Computed values

ErCoC in P4$_{2}$/mmc, tetragonal, uniaxially strained by -1.6% along [100] by PBEsol+U+SOC -> calculated band gap 0.00 eV
C$_{18}$H$_{16}$Cl$_{2}$N$_{4}$Pd in P$\bar{1}$, triclinic, under 2 GPa pressure by HSE06+D3 -> calculated band gap 4.17 eV
Ti$_{5}$TaSb$_{2}$ in P$\bar{4}$m2, tetragonal, uniaxially strained by -2% along [001] by PBEsol -> calculated band gap 0.00 eV
MnP-type ZrTe in Pnma, orthorhombic, under 1 GPa pressure by HSE12s -> calculated band gap 0.00 eV
FeCoAl2 in I4/mmm by HISS -> calculated band gap 0.00 eV
Ba2CdN2 in I4/mmm, on the lattice of Ba2ZnN2 by rSCAN -> calculated band gap 0.25 eV
InSiTe$_{3}$, free-standing 2D crystal by evGW0@r²SCAN -> calculated band gap 2.08 eV
InGa6N7 in R3m by HSE06 -> calculated band gap 1.87 eV
CrCo in Pnma, orthorhombic, under 20 GPa pressure by optB86b-vdW -> calculated band gap 0.00 eV
CsAgAu$_{2}$Se$_{2}$ in C2/c, monoclinic by PBEsol+D3(BJ) -> calculated band gap 1.85 eV
K2NaGeOF5 in I4mm, +2.25% biaxial strain in the (110) plane by HSE06 -> calculated band gap 5.28 eV
Sr$_{2}$HfTiSe$_{6}$ in P4mm, tetragonal, under 1 GPa pressure by HSE06 -> calculated band gap 0.00 eV